Simulation summary

La4Se3S3 in No. 26 | r2SCAN meta-GGA | enthalpy of formation: -2.4 eV atom⁻¹
cadmium selenide in No. 160, keeping the CdS lattice | r2SCAN meta-GGA (remark: without LO-TO splitting) | ω_max(Γ): 232 cm⁻¹
Ba2Sr2InGa3Al4 in No. 107, +3% shear, axes [110] and [001] | MS1 | DOS within ~0.4 eV of EF: 0.299 states/eV per atom
CdPb2SeTe2 in No. 119 | HSEsol | theoretical energy gap: 1.4 eV
sphalerite zinc telluride, +4.5% shear, axes [110] and [001] | RS-DDH | theoretical minimum vertical band gap: 1.965 eV [measured: unstrained ZnTe (F-43m): band gap 2.26 eV (298 K)]
Y2MoWO8 in C2 | r2SCAN meta-GGA | enthalpy of formation: -3.0 eV atom⁻¹
Na3Sr3Zn3BiAs2 in No. 44 | DFT (PBEsol) (remark: doubtful: the gap is so narrow that the bands may be inverted) | hole effective mass (harmonic mean over directions): 0.219 m_e
V5Fe in No. 123, keeping the Ta5Fe lattice | DFT-LDA (remark: doubtful) | DOS within ~0.2 eV of EF: 1.394 states/eV per atom | max. atomic spin moment ms: 1.544 μB | spin polarization near the Fermi level: 2.25 %
WRu3C4 in No. 160 | r²SCAN+D3(BJ) | DOS within ~0.2 eV of EF: 0.455 states/eV per atom
TaZr2Mn in No. 71, keeping the TaNb2Mn lattice | r2SCAN meta-GGA | DOS within ~0.2 eV of EF: 0.843 states/eV per atom | average electron speed at the Fermi level: 3.933 10⁵ m/s
Ni2AgZn in No. 123, P = 6 GPa | HSE06 hybrid DFT | atomic volume: 12 Å³ per atom
LiY2AuO2Te2 in No. 115, ε_[100] = +1.6%, uniaxial | HSE06 hybrid DFT | softest optical mode frequency at q = 0 (negative if unstable): 32.30 cm⁻¹